Relaxed structures from a DFT study of Mn on In's site at the P core of the Lomer edge dislocation in InP (F-43m)

They can include metastable forms and reference structures, such as a clean host or a free molecule. Learned potentials proposed many of the starting structures, and made any amorphous part.

The defect in the dipole's cell (In279MnP280, net moment 4 μB), relaxed in r2SCAN:
560
Lattice="20.6708 -20.9767 -2.0937 20.6722 20.9767 2.0832 0 0 16.707" pbc="T T T"
In 20.701 -18.759 -0.009
P 22.864 -17.254 -0.006
P 18.73 -17.205 -0.006
In 21.264 -12.772 -0.005
In 25.399 -12.797 -0.007
In 17.209 -12.657 -0.006
In 13.133 -12.459 -0.006
P 23.348 -11.259 -0.006
P 27.555 -11.34 -0.007
P 19.28 -11.203 -0.005
P 11.024 -11.101 -0.003
P 15.233 -11.105 -0.004
In 8.945 -6.938 -0.003
In 13.099 -6.938 -0.004
In 17.192 -6.834 -0.004
In 21.204 -6.74 -0.006
In 25.364 -6.727 -0.007
In 29.599 -6.631 -0.007
In 33.803 -6.633 -0.008
P 11.022 -5.556 -0.003
P 6.94 -5.434 -0.002
P 15.104 -5.433 -0.004
P 19.123 -5.225 -0.005
P 23.236 -5.222 -0.006
P 27.419 -5.168 -0.007
P 35.967 -5.162 -0.009
P 31.7 -5.045 -0.008
In 9.537 -1.369 -0.003
In 12.505 -1.37 -0.004
In 1.567 -0.761 -0.001
In 5.727 -0.835 -0.001
In 16.314 -0.835 -0.004
In 20.471 -0.763 -0.005
In 24.689 -0.731 -0.006
In 38.665 -0.706 -0.01
In 28.993 -0.64 -0.007
Mn 34.454 -0.624 -0.009
P 34.014 -2.052 1.995
In 37.289 2.237 2.037
In 33.472 2.705 2.02
P 20.224 -20.205 2.08
In 23.123 -15.78 2.082
In 19.002 -15.746 2.081
P 25.283 -14.31 2.08
P 21.11 -14.247 2.083
P 17.112 -14.089 2.082
In 19.296 -9.757 2.083
In 23.367 -9.756 2.082
In 27.553 -9.786 2.081
In 11.023 -9.703 2.086
In 15.223 -9.705 2.084
P 8.921 -8.333 2.088
P 13.124 -8.333 2.087
P 17.269 -8.253 2.084
P 21.312 -8.218 2.083
P 25.452 -8.25 2.081
P 29.623 -8.196 2.079
In 11.021 -4.2 2.111
In 7.044 -4.02 2.084
In 14.998 -4.02 2.083
In 18.899 -3.764 2.084
In 23.02 -3.735 2.082
In 27.28 -3.651 2.08
In 36.071 -3.621 2.071
In 31.763 -3.478 2.081
P 9.101 -2.609 2.141
P 12.941 -2.609 2.141
P 5.259 -2.269 2.086
P 16.782 -2.268 2.084
P 20.876 -2.216 2.083
P 25.048 -2.205 2.081
P 38.328 -2.202 2.072
P 29.381 -2.117 2.079
In 8.524 2.021 2.099
In 13.519 2.021 2.097
In 4.216 2.191 2.092
In 17.827 2.191 2.088
In 22.013 2.217 2.083
In 26.108 2.251 2.079
In 29.925 2.761 2.072
P 11.022 3.228 2.091
P 6.473 3.611 2.083
P 15.572 3.61 2.08
P 19.852 3.721 2.083
P 23.987 3.768 2.082
P 27.814 4.073 2.081
P 35.569 4.052 2.075
P 31.718 4.456 2.075
In 8.947 8.025 2.087
In 13.1 8.025 2.086
In 17.317 8.18 2.084
In 21.452 8.207 2.083
In 25.506 8.327 2.082
In 29.587 8.52 2.08
P 11.023 9.618 2.086
P 15.162 9.637 2.085
P 19.368 9.718 2.084
P 23.434 9.777 2.082
P 27.486 9.872 2.082
In 25.523 14.144 2.082
In 21.508 14.241 2.083
In 17.346 14.258 2.084
P 19.478 15.757 2.083
P 23.592 15.752 2.082
In 34.4 -0.675 4.124
In 20.695 -18.763 4.169
P 22.856 -17.255 4.17
P 18.722 -17.211 4.17
In 21.262 -12.773 4.171
In 25.398 -12.798 4.169
In 17.207 -12.657 4.169
In 13.134 -12.458 4.171
P 23.347 -11.26 4.17
P 27.554 -11.34 4.169
P 19.279 -11.203 4.171
P 11.024 -11.101 4.174
P 15.233 -11.104 4.173
In 8.939 -6.939 4.181
In 13.105 -6.939 4.18
In 17.19 -6.832 4.171
In 21.204 -6.74 4.171
In 25.363 -6.728 4.169
In 29.592 -6.639 4.167
In 33.804 -6.639 4.169
P 11.022 -5.573 4.202
P 6.938 -5.432 4.175
P 15.106 -5.432 4.174
P 19.124 -5.226 4.172
P 23.236 -5.222 4.17
P 27.418 -5.169 4.168
P 35.967 -5.162 4.158
P 31.695 -5.054 4.162
In 9.653 -1.198 4.211
In 12.387 -1.197 4.211
In 1.557 -0.761 4.176
In 5.714 -0.839 4.182
In 16.325 -0.839 4.18
In 20.48 -0.762 4.173
In 24.693 -0.732 4.169
In 38.68 -0.73 4.157
In 28.982 -0.647 4.16
P 7.929 0.626 4.178
P 14.112 0.627 4.177
P 3.75 0.743 4.176
P 18.291 0.743 4.173
P 22.486 0.771 4.171
P 26.704 0.831 4.169
P 36.673 0.834 4.15
P 30.581 1.381 4.164
P 32.814 1.374 4.158
In 11.022 4.826 4.183
In 6.658 5.11 4.174
In 15.386 5.11 4.171
In 19.592 5.198 4.172
In 23.714 5.233 4.17
In 27.699 5.504 4.168
In 35.686 5.488 4.156
In 31.702 5.809 4.159
P 8.92 6.454 4.175
P 13.125 6.454 4.174
P 17.432 6.666 4.17
P 21.606 6.73 4.171
P 25.599 6.895 4.17
P 29.597 7.127 4.167
P 33.802 7.131 4.167
In 11.025 11.184 4.175
In 15.165 11.192 4.173
In 19.348 11.224 4.171
In 23.417 11.225 4.17
In 27.494 11.273 4.17
P 17.264 12.729 4.171
P 25.448 12.724 4.17
P 13.095 12.78 4.173
P 21.402 12.761 4.171
In 23.813 17.214 4.171
In 19.684 17.25 4.169
P 21.836 18.76 4.17
In 37.275 2.241 6.241
In 33.471 2.749 6.245
P 20.224 -20.205 6.26
In 18.999 -15.75 6.259
In 23.12 -15.78 6.259
P 25.278 -14.307 6.258
P 21.106 -14.248 6.259
P 17.116 -14.085 6.26
In 19.296 -9.757 6.259
In 23.367 -9.757 6.258
In 27.551 -9.788 6.257
In 11.023 -9.702 6.263
In 15.225 -9.707 6.263
P 8.918 -8.337 6.269
P 13.127 -8.337 6.268
P 17.269 -8.253 6.26
P 25.452 -8.25 6.258
P 21.312 -8.219 6.259
P 29.622 -8.199 6.256
In 11.021 -4.134 6.269
In 7.055 -4.014 6.266
In 14.988 -4.015 6.265
In 18.903 -3.763 6.261
In 23.022 -3.736 6.259
In 27.272 -3.656 6.256
In 36.114 -3.658 6.251
In 31.706 -3.51 6.253
P 9.072 -2.584 6.268
P 12.97 -2.584 6.268
P 5.251 -2.277 6.265
P 16.791 -2.276 6.263
P 20.883 -2.218 6.26
P 25.05 -2.204 6.258
P 38.333 -2.201 6.252
P 29.371 -2.112 6.256
P 34.02 -2.108 6.252
In 8.503 2.022 6.269
In 13.537 2.023 6.267
In 4.206 2.189 6.265
In 17.834 2.189 6.262
In 22.015 2.216 6.259
In 26.108 2.25 6.257
In 29.922 2.757 6.253
P 11.022 3.218 6.263
P 6.458 3.618 6.264
P 15.584 3.618 6.262
P 19.857 3.722 6.26
P 23.989 3.768 6.259
P 27.813 4.072 6.257
P 35.575 4.069 6.255
P 31.698 4.47 6.256
In 8.945 8.023 6.264
In 13.101 8.024 6.263
In 17.317 8.179 6.259
In 21.453 8.207 6.259
In 25.507 8.327 6.258
In 29.588 8.518 6.255
P 11.023 9.616 6.262
P 15.163 9.636 6.261
P 19.368 9.718 6.259
P 23.435 9.778 6.258
P 27.487 9.871 6.258
In 25.525 14.145 6.258
In 21.508 14.241 6.259
In 17.349 14.255 6.257
P 19.477 15.758 6.258
P 23.591 15.75 6.259
P 22.856 -17.255 8.348
In 21.262 -12.772 8.348
In 25.398 -12.799 8.348
P 23.347 -11.259 8.347
P 27.553 -11.341 8.346
P 19.279 -11.202 8.349
P 15.236 -11.108 8.35
In 13.097 -6.925 8.35
In 17.192 -6.834 8.349
In 21.205 -6.741 8.348
In 25.363 -6.73 8.347
In 29.588 -6.645 8.346
In 33.804 -6.645 8.345
P 15.111 -5.435 8.35
P 19.126 -5.228 8.348
P 23.238 -5.223 8.348
P 27.418 -5.17 8.346
P 35.969 -5.17 8.345
P 31.694 -5.058 8.345
In 16.323 -0.839 8.349
In 20.481 -0.763 8.348
In 24.693 -0.733 8.347
In 38.688 -0.734 8.344
In 28.978 -0.648 8.346
In 34.414 -0.649 8.345
P 14.106 0.621 8.35
P 18.292 0.742 8.349
P 22.487 0.771 8.348
P 26.704 0.831 8.347
P 36.681 0.834 8.344
P 30.579 1.38 8.346
P 32.812 1.381 8.346
In 15.39 5.115 8.35
In 19.593 5.198 8.348
In 23.714 5.233 8.347
In 27.7 5.503 8.346
In 35.69 5.497 8.345
In 31.698 5.818 8.345
P 17.436 6.67 8.349
P 21.607 6.731 8.348
P 25.599 6.894 8.346
P 29.593 7.132 8.346
P 33.801 7.133 8.345
In 15.167 11.189 8.349
In 19.347 11.222 8.348
In 23.417 11.225 8.346
In 27.493 11.269 8.349
P 17.264 12.729 8.347
P 25.448 12.723 8.346
P 13.095 12.776 8.349
P 21.401 12.761 8.347
In 19.689 17.244 8.347
In 23.809 17.214 8.348
P 21.83 18.759 8.347
In 20.695 -18.762 8.351
P 18.722 -17.21 8.35
In 17.21 -12.659 8.352
In 13.134 -12.458 8.352
P 11.024 -11.103 8.351
In 8.946 -6.924 8.351
P 11.022 -5.547 8.351
P 6.933 -5.435 8.351
In 9.651 -1.219 8.35
In 12.39 -1.22 8.351
In 1.558 -0.763 8.353
In 5.717 -0.839 8.352
P 7.935 0.62 8.351
P 3.749 0.742 8.353
In 11.022 4.819 8.351
In 6.653 5.114 8.352
P 8.92 6.452 8.351
P 13.124 6.452 8.35
In 11.024 11.18 8.351
P 20.224 -20.205 10.44
In 23.123 -15.779 10.436
In 19.002 -15.747 10.439
P 25.283 -14.309 10.437
P 21.11 -14.246 10.436
P 17.113 -14.089 10.441
In 19.297 -9.756 10.438
In 23.367 -9.756 10.436
In 27.552 -9.788 10.435
In 11.023 -9.7 10.438
In 15.225 -9.706 10.436
P 8.918 -8.336 10.433
P 13.127 -8.336 10.432
P 17.27 -8.253 10.439
P 25.452 -8.25 10.436
P 21.313 -8.218 10.437
P 29.622 -8.199 10.436
In 11.021 -4.134 10.432
In 7.055 -4.014 10.436
In 14.987 -4.015 10.435
In 18.903 -3.763 10.436
In 23.022 -3.736 10.436
In 27.272 -3.657 10.436
In 36.114 -3.658 10.438
In 31.706 -3.51 10.438
P 9.073 -2.584 10.433
P 12.97 -2.584 10.433
P 5.251 -2.277 10.438
P 16.791 -2.277 10.435
P 20.883 -2.218 10.437
P 25.05 -2.204 10.436
P 38.333 -2.201 10.435
P 29.371 -2.112 10.437
P 34.02 -2.108 10.438
In 8.502 2.023 10.434
In 13.538 2.023 10.432
In 4.206 2.189 10.44
In 17.834 2.19 10.435
In 22.016 2.217 10.436
In 37.275 2.241 10.447
In 26.108 2.25 10.438
In 33.471 2.749 10.447
In 29.922 2.757 10.438
P 11.022 3.218 10.438
P 6.458 3.618 10.44
P 15.585 3.618 10.438
P 19.857 3.722 10.437
P 23.989 3.769 10.436
P 27.813 4.072 10.435
P 35.575 4.07 10.435
P 31.698 4.47 10.435
In 8.945 8.023 10.438
In 13.101 8.023 10.437
In 17.318 8.179 10.439
In 21.452 8.208 10.437
In 25.504 8.325 10.435
In 29.588 8.518 10.438
P 11.022 9.615 10.439
P 15.163 9.636 10.438
P 19.367 9.719 10.438
P 23.434 9.779 10.436
P 27.484 9.867 10.436
In 25.523 14.144 10.434
In 17.353 14.248 10.438
In 21.507 14.24 10.436
P 23.589 15.749 10.436
P 19.475 15.757 10.437
In 20.701 -18.759 12.528
P 22.864 -17.254 12.525
P 18.73 -17.205 12.526
In 21.264 -12.771 12.525
In 25.399 -12.797 12.524
In 17.208 -12.657 12.528
In 13.134 -12.458 12.529
P 23.348 -11.258 12.524
P 27.555 -11.34 12.524
P 19.28 -11.202 12.526
P 11.024 -11.101 12.526
P 15.233 -11.104 12.526
In 8.939 -6.939 12.521
In 13.105 -6.939 12.52
In 17.191 -6.833 12.527
In 21.204 -6.74 12.525
In 25.363 -6.728 12.524
In 29.592 -6.639 12.525
In 33.804 -6.639 12.521
P 11.022 -5.573 12.499
P 6.938 -5.432 12.527
P 15.106 -5.432 12.526
P 19.124 -5.226 12.525
P 23.237 -5.222 12.525
P 27.418 -5.169 12.525
P 35.967 -5.162 12.532
P 31.696 -5.054 12.529
In 9.653 -1.197 12.49
In 12.388 -1.197 12.49
In 1.556 -0.761 12.53
In 5.714 -0.839 12.522
In 16.325 -0.839 12.519
In 20.48 -0.762 12.524
In 24.693 -0.732 12.526
In 38.68 -0.73 12.53
In 28.982 -0.647 12.532
P 7.929 0.626 12.525
P 14.112 0.627 12.523
P 3.75 0.743 12.529
P 18.291 0.743 12.524
P 22.486 0.771 12.525
P 26.704 0.831 12.526
P 36.673 0.834 12.537
P 30.581 1.381 12.527
P 32.814 1.375 12.533
In 11.022 4.825 12.518
In 6.658 5.11 12.53
In 15.386 5.11 12.528
In 19.592 5.198 12.525
In 23.713 5.233 12.525
In 27.699 5.504 12.524
In 35.686 5.488 12.534
In 31.702 5.809 12.532
P 8.92 6.454 12.527
P 13.125 6.454 12.526
P 17.432 6.667 12.528
P 21.605 6.731 12.525
P 25.598 6.895 12.524
P 29.597 7.127 12.526
P 33.802 7.13 12.523
In 11.024 11.181 12.527
In 15.167 11.189 12.527
In 19.347 11.223 12.527
In 23.417 11.226 12.525
In 27.492 11.272 12.521
P 17.263 12.729 12.529
P 25.447 12.724 12.524
P 13.095 12.776 12.528
P 21.401 12.761 12.526
In 19.688 17.244 12.527
In 23.809 17.214 12.523
P 21.83 18.759 12.525
In 34.4 -0.675 12.565
P 20.236 -20.206 14.613
In 23.125 -15.779 14.613
In 19.006 -15.745 14.613
P 25.285 -14.308 14.612
P 21.113 -14.245 14.613
P 17.113 -14.088 14.615
In 19.297 -9.757 14.615
In 23.367 -9.756 14.613
In 27.554 -9.786 14.612
In 11.023 -9.703 14.615
In 15.223 -9.705 14.615
P 8.921 -8.333 14.614
P 13.124 -8.333 14.613
P 17.269 -8.253 14.615
P 21.312 -8.218 14.613
P 25.452 -8.25 14.613
P 29.623 -8.196 14.613
In 11.021 -4.199 14.59
In 7.044 -4.02 14.618
In 14.999 -4.02 14.617
In 18.899 -3.763 14.613
In 23.02 -3.735 14.613
In 27.28 -3.651 14.613
In 36.071 -3.621 14.619
In 31.763 -3.478 14.611
P 9.102 -2.608 14.56
P 12.942 -2.609 14.559
P 5.26 -2.269 14.618
P 16.783 -2.268 14.615
P 20.877 -2.216 14.614
P 25.048 -2.204 14.613
P 38.328 -2.201 14.615
P 29.381 -2.117 14.614
In 8.524 2.021 14.604
In 13.519 2.021 14.603
In 4.216 2.191 14.613
In 17.827 2.191 14.609
In 22.012 2.217 14.613
In 26.108 2.251 14.616
In 29.925 2.761 14.619
P 11.022 3.228 14.611
P 6.472 3.611 14.621
P 15.572 3.61 14.619
P 19.852 3.721 14.614
P 23.987 3.768 14.614
P 27.813 4.073 14.611
P 35.569 4.052 14.615
P 31.718 4.456 14.616
In 8.946 8.024 14.615
In 13.1 8.024 14.615
In 17.317 8.18 14.615
In 21.452 8.207 14.614
In 25.506 8.327 14.612
In 29.587 8.52 14.611
P 11.023 9.617 14.616
P 15.162 9.636 14.616
P 19.368 9.718 14.615
P 23.434 9.778 14.613
P 27.485 9.873 14.611
In 25.525 14.146 14.613
In 21.508 14.241 14.614
In 17.349 14.255 14.619
P 19.477 15.758 14.616
P 23.591 15.751 14.613
P 34.014 -2.052 14.695
In 37.289 2.236 14.65
In 33.472 2.705 14.671
P 7.996 0.612 16.705
P 14.048 0.611 16.703
P 3.767 0.749 16.706
P 18.277 0.748 16.702
P 22.477 0.771 16.701
P 26.7 0.828 16.701
P 36.64 0.82 16.697
P 32.818 1.254 16.699
P 30.586 1.382 16.699
In 11.023 4.825 16.704
In 6.66 5.114 16.705
In 15.385 5.113 16.703
In 19.59 5.198 16.702
In 23.712 5.234 16.701
In 27.698 5.505 16.7
In 35.688 5.487 16.698
In 31.696 5.813 16.699
P 8.922 6.455 16.705
P 13.124 6.455 16.704
P 17.432 6.668 16.703
P 21.604 6.73 16.702
P 25.598 6.895 16.7
P 29.593 7.131 16.699
P 33.8 7.129 16.698
In 11.025 11.184 16.704
In 15.165 11.192 16.704
In 19.347 11.224 16.703
In 23.417 11.225 16.701
In 27.494 11.272 16.7
P 17.264 12.729 16.705
P 25.448 12.724 16.701
P 13.095 12.78 16.704
P 21.402 12.761 16.702
In 23.813 17.215 16.701
In 19.684 17.25 16.705
P 21.836 18.76 16.702
